First-principles data

compound & symmetry & theory & largest spin moment within a sphere without 4f moments [μB] \\
\hline
PrMnSi$_2$ (praseodymium manganese silicide) & Cmcm & r2SCAN meta-GGA & 3.31 \\